| compound | space group | method | r2SCAN gap without the coupling [eV] |
|---|---|---|---|
| CsScP2S7 | C2 | r²SCAN | 2.33 |